First-principles data

| crystal | symmetry | case | method | result |
|---|---|---|---|---|
| MgCd2S2Se | I-4m2 | +0.8% biaxial strain in the (001) plane | r²SCAN+rVV10 | theoretical band gap 1.83 eV |
| Nb₃Se | Pm-3n, cubic | - | WC | volume 16.9 Å³ per atom |
| HSbSi | R3m, rhombohedral | - | rev-vdW-DF2 | elastic constant C33 9.78 GPa; elastic constant C44 8.74 GPa; Poisson's ratio (Hill average) 0.197 |
| Cs₃LiRb₂Sb₂ | R-3m, rhombohedral | - | rev-vdW-DF2 | hole mass (harmonic mean over directions) 1.248 m_e |